Computed values

According to PET-OMat-S (machine-learned potential), Cu3AgZn2Zr2Se8 (space group C2) has a G$_{VRH}$ of 13.27 GPa, an E$_{VRH}$ of 36.88 GPa, a highest zone-center phonon frequency of the computed cell of 260.7 cm⁻¹, an alloy formation enthalpy from the Fmm2 parent compounds Cu$_2$ZnZrSe$_4$ and Ag$_2$ZnZrSe$_4$ of 3.019 meV atom⁻¹, a polycrystalline Poisson's ratio ν (Hill average) of 0.390 and a longitudinal sound velocity v$_l$ (polycrystalline) of 3.721 km/s. At the PET-OMAD-S (machine-learned potential) level, SrLa2Ir6Si6 (space group Fmmm) shows a G$_{VRH}$ of 98.09 GPa, an E$_{VRH}$ of 239.5 GPa, a highest zone-center phonon frequency of the computed cell of 402.7 cm⁻¹, an alloy formation enthalpy from the I4/mmm parent compounds SrIr$_2$Si$_2$ and LaIr$_2$Si$_2$ of 1.072 meV atom⁻¹, a polycrystalline Poisson's ratio ν (Hill average) of 0.221 and a longitudinal sound velocity v$_l$ (polycrystalline) of 5.036 km/s. At the PET-OMat-S (machine-learned potential) level, InGa$_2$As$_2$Sb (space group No. 8) shows a G$_{VRH}$ of 29.46 GPa, an E$_{VRH}$ of 73.83 GPa, a polycrystalline Poisson's ratio ν (Hill average) of 0.253, a Vickers hardness H$_V$ from an empirical formula of 4.448 GPa, a longitudinal sound velocity v$_l$ (polycrystalline) of 4.116 km/s and a transverse elastic wave velocity in the polycrystal of 2.367 km/s. According to EAM (force field), WPd$_4$ (space group No. 87) has a G$_{VRH}$ of 35.32 GPa, an E$_{VRH}$ of 98.66 GPa, a second-order elastic constant C$_{11}$ of 197.0 GPa, a second-order elastic constant C$_{12}$ of 135.4 GPa, a second-order elastic constant C$_{13}$ of 147.5 GPa and a second-order elastic constant C$_{33}$ of 177.7 GPa.